DFT results

formula  space group  case  functional  workfunction [eV]
Zr2RhAu6  C2/m  (001) surface, 12.5 Å film  PBEsol  4.7